DFT results

1. Ba2CuMgCr2F14 (space group #15): r²SCAN+U Ba 5p electron count per atom (filled states) 6.0, centre of gravity of the occupied Ba 5p states with respect to the top of the valence band -10.28 eV, Cu 3d electron count per atom (filled states) 9.1, centre of gravity of the occupied Cu 3d states with respect to the top of the valence band -3.38 eV, Cr 3d electron count per atom (filled states) 3.9, centre of gravity of the occupied Cr 3d states with respect to the top of the valence band -2.05 eV